Simulation summary

When orthorhombic ZnSiO₃ (No. 72) is calculated with r2SCAN meta-GGA, the mean electronic relative permittivity is 2.566 and the long-wavelength refractive index (mean over directions) is 1.602. Experimentally, ZnSiO3 (amorphous) has a refractive index of 1.65 (at 589 nm). When rhombohedral CsScTe₂ (No. 166) is calculated with GGA-PBEsol (remark: doubtful), the mean electronic relative permittivity is 8.562 and the long-wavelength refractive index (mean over directions) is 2.926. We ran r2SCAN+D3(BJ)-ATM on CuScS2 (I-42d) and found that its mean electronic relative permittivity is 7.553 and its long-wavelength refractive index (mean over directions) is 2.748. When monoclinic Zn₃SSeTe (No. 8) is calculated with GGA-PBEsol (remark: doubtful), the mean electronic relative permittivity is 7.642 and the long-wavelength refractive index (mean over directions) is 2.764. We ran r2SCAN+D3(BJ) on monoclinic Pt₂BrCl₅I₂ (No. 8) (remark: doubtful) and found that its mean electronic relative permittivity is 7.650 and its long-wavelength refractive index (mean over directions) is 2.766. When trigonal Ba₃SrTa₂O₉ (No. 164) is calculated with r2SCAN meta-GGA, the mean electronic relative permittivity is 4.096, the long-wavelength refractive index (mean over directions) is 2.024 and the birefringence (extraordinary less ordinary index) is -0.055. When cubic Na₅Li₃O₄ (No. 215) is calculated with DFT-LDA, the mean electronic relative permittivity is 2.999, the long-wavelength refractive index (mean over directions) is 1.732 and the birefringence (extraordinary less ordinary index) is 0.000. When triclinic Pt₂IBr₃ (No. 1) ((001) biaxial strain, ε∥ = -3%, ε⊥ = 0) is calculated with GGA-PBEsol (remark: doubtful), the mean electronic relative permittivity is 10.32 and the long-wavelength refractive index (mean over directions) is 3.212. We ran GGA-PBEsol on trigonal CsAgPbF₆ (No. 149) (fixed CsNaPbF₆ cell) (remark: doubtful) and found that its mean electronic relative permittivity is 2.464 and its long-wavelength refractive index (mean over directions) is 1.570. We ran GAM on monoclinic Si₂S₃O (No. 5) and found that its mean electronic relative permittivity is 4.002 and its long-wavelength refractive index (mean over directions) is 2.000. We ran GGA-PBEsol on YSeF (P4/nmm) (remark: doubtful) and found that its mean electronic relative permittivity is 7.150 and its long-wavelength refractive index (mean over directions) is 2.674. We ran AM05 on monoclinic AgAlSe₂O₈ (No. 12) and found that its mean electronic relative permittivity is 3.298 and its long-wavelength refractive index (mean over directions) is 1.816. When monoclinic BeCuGaSe₃ (No. 8) is calculated with GGA-PBEsol (remark: doubtful), the mean electronic relative permittivity is 9.145 and the long-wavelength refractive index (mean over directions) is 3.024. When α-Si3N4 (P31c) is calculated with GAM, the mean electronic relative permittivity is 4.107, the long-wavelength refractive index (mean over directions) is 2.027 and the birefringence (extraordinary less ordinary index) is -0.013. In experiments on it, the refractive index is 2.1 (α, single crystal). In experiments on Si3N4 (phase not stated), the electronic permittivity is 4. When cubic SrPdF₆ (No. 225) (+2% (001) biaxial strain) is calculated with r2SCAN meta-GGA, the mean electronic relative permittivity is 2.133, the long-wavelength refractive index (mean over directions) is 1.460 and the birefringence (extraordinary less ordinary index) is 0.003. We ran N12 on tetragonal LiCd₂GaTe₄ (No. 121) (at 3 GPa) and found that its mean electronic relative permittivity is 7.773 and its long-wavelength refractive index (mean over directions) is 2.788. When orthorhombic KNaCa₂Cl₂Br₄ (No. 38) is calculated with r2SCAN meta-GGA, the mean electronic relative permittivity is 2.844 and the long-wavelength refractive index (mean over directions) is 1.686. We ran GGA-PBEsol on rhombohedral Mg₂AlIn₃Se₈ (No. 166) (remark: doubtful) and found that its mean electronic relative permittivity is 7.873 and its long-wavelength refractive index (mean over directions) is 2.806. We ran HLE16 on In2Ge2O7 (C2/m) (at 12 GPa) and found that its mean electronic relative permittivity is 3.129 and its long-wavelength refractive index (mean over directions) is 1.769. We ran GGA-PBEsol on orthorhombic Au₃NbSe₂Te₂ (No. 35) (remark: doubtful) and found that its mean electronic relative permittivity is 10.15 and its long-wavelength refractive index (mean over directions) is 3.186. We ran r2SCAN meta-GGA on Mg3ZnS4 (P-43m) and found that its mean electronic relative permittivity is 4.130, its long-wavelength refractive index (mean over directions) is 2.032 and its birefringence (extraordinary less ordinary index) is 0.000. We ran DFT-LDA on rhombohedral PbSnO₃ (No. 160) and found that its mean electronic relative permittivity is 5.800, its long-wavelength refractive index (mean over directions) is 2.408 and its birefringence (extraordinary less ordinary index) is -0.035. We ran DFT-LDA on tetragonal BeAg₂TiS₄ (No. 121) (remark: doubtful) and found that its mean electronic relative permittivity is 9.537 and its long-wavelength refractive index (mean over directions) is 3.088. We ran GGA-PBEsol on monoclinic Cs₃Bi₃Te₂SSe₃ (No. 8) (remark: doubtful) and found that its mean electronic relative permittivity is 9.895 and its long-wavelength refractive index (mean over directions) is 3.146. We ran AM05 on rhombohedral Sc₂PbTiO₆ (No. 146) (+3.6% (0001) biaxial strain) and found that its mean electronic relative permittivity is 6.196, its long-wavelength refractive index (mean over directions) is 2.489 and its birefringence (extraordinary less ordinary index) is -0.139. When rhombohedral Rb₃NbSe₃Te (No. 160) is calculated with GGA-PBEsol, the mean electronic relative permittivity is 4.739, the long-wavelength refractive index (mean over directions) is 2.177 and the birefringence (extraordinary less ordinary index) is -0.026. We ran r2SCAN meta-GGA on NaAcPb2Se4 (I4/mmm) (remark: doubtful) and found that its mean electronic relative permittivity is 10.36 and its long-wavelength refractive index (mean over directions) is 3.219. We ran DFT-LDA on Al6WO12 (R-3) and found that its mean electronic relative permittivity is 4.306, its long-wavelength refractive index (mean over directions) is 2.075 and its birefringence (extraordinary less ordinary index) is -0.041. We ran GGA-PBEsol on triclinic Ta₃NbN₄O₄ (No. 1) and found that its mean electronic relative permittivity is 9.325 and its long-wavelength refractive index (mean over directions) is 3.054. We ran GGA-PBEsol on cubic ZnHfF₆ (No. 225) and found that its mean electronic relative permittivity is 2.158, its long-wavelength refractive index (mean over directions) is 1.469 and its birefringence (extraordinary less ordinary index) is 0.000. We ran GGA-PBEsol on tetragonal Li₂MgZnSb₂ (No. 115) (remark: doubtful) and found that its mean electronic relative permittivity is 12.05 and its long-wavelength refractive index (mean over directions) is 3.471. When monoclinic BaSr₂Ca₂O₅ (No. 12) is calculated with r2SCAN meta-GGA, the mean electronic relative permittivity is 3.641 and the long-wavelength refractive index (mean over directions) is 1.908.